DFT results

Within GGA-PBEsol, TaNbPt8 (P4/m) is found to have a density of states within about 0.4 eV of the Fermi energy of 0.985 states/eV per atom, a Hill-averaged shear modulus G_H of 106.0 GPa, a Hill Young's modulus E_H of 282.8 GPa, a highest phonon frequency at q = 0 for the cell used in the calculation of 194.7 cm-1, a mixing energy relative to TaPt4 and NbPt4 in the I4/m structure of -0.367 meV/atom and a VRH Poisson's ratio of 0.333.

Within HSE, YMn2SnSi (Cmcm) is found to have a density of states within about 0.4 eV of the Fermi energy of 0.268 states/eV per atom, a spin polarisation in the vicinity of the Fermi level of -30.56 %, a highest phonon frequency at q = 0 for the cell used in the calculation of 363.8 cm-1 and a highest spin moment of any atom of 4.157 Bohr magnetons.

Ni5AuSn6 (R-3) (-1.5% biaxial strain in the (0001) plane) was studied in OFR2, where its density of states within about 0.4 eV of the Fermi energy equals 0.479 states/eV per atom.

TaNbC2 (P-6) was studied in WC, where its density of states within about 0.4 eV of the Fermi energy equals 0.530 states/eV per atom.

V2TiReS8 (Pmm2) was studied in LAK, where its density of states within about 0.4 eV of the Fermi energy equals 0.174 states/eV per atom, its spin polarisation in the vicinity of the Fermi level equals 52.75 % and its highest spin moment of any atom equals 0.946 Bohr magnetons.

PdCd2Au (Fmmm) was studied in WC, where its density of states within about 0.4 eV of the Fermi energy equals 0.350 states/eV per atom.

Ti2Ta2Cr (P-1) was studied in HSE12s, where its density of states within about 0.4 eV of the Fermi energy equals 0.865 states/eV per atom.

Within optB86b-vdW, ScInSe2 (Cm) is found to have a density of states within about 0.4 eV of the Fermi energy of 0.149 states/eV per atom.

Within TASK, Y3Au2Zn (P4/mmm) is found to have a density of states within about 0.4 eV of the Fermi energy of 0.506 states/eV per atom.

Within GGA-PBEsol, HfMoSn2S8 (C2/m) is found to have a density of states within about 0.4 eV of the Fermi energy of 0.450 states/eV per atom.

Ta4Pd5Pt (Cmmm) was studied in r²SCAN, where its density of states within about 0.4 eV of the Fermi energy equals 0.632 states/eV per atom, its highest phonon frequency at q = 0 for the cell used in the calculation equals 202.3 cm-1 and its mixing energy relative to Ta2Pd3 and Ta2Pt3 in the I4/mmm structure equals -29.09 meV/atom.

Mg3Cu3S4Te2 (P3m1) (at 4 GPa) was studied in GGA-PBEsol, where its density of states within about 0.4 eV of the Fermi energy equals 0.499 states/eV per atom.

Within r²SCAN+SOC, La6AsP3Se2 (C2) (+2.4% biaxial strain in the (100) plane, other dimensions held) is found to have a density of states within about 0.4 eV of the Fermi energy of 0.356 states/eV per atom, a strain-induced change in total energy of 16.41 meV/atom and an average in-plane normal stress (+ tensile, − compressive) of 3.682 GPa.

Within SCAN, Ag2ZnIn (Fmmm) is found to have a density of states within about 0.4 eV of the Fermi energy of 0.274 states/eV per atom.

Within HISS, NbW2B6 (R-3m) is found to have a density of states within about 0.4 eV of the Fermi energy of 0.259 states/eV per atom.

Within mBEEF, HfZrAu2Al2 (Amm2) (remark: doubtful: the cells may differ in a second way, such as a distortion that only some of them made, so their differences needn't come from the stated change) is found to have a density of states within about 0.4 eV of the Fermi energy of 0.311 states/eV per atom.